EuZnSbF in P4/nmm / r2SCAN / total magnetic moment per atom 1.74 μ_B/atom
Ti3Co2Cu2 in I4/mmm, at 3 GPa / PBEsol (remark: doubtful) / total magnetic moment per atom 0.09 μ_B/atom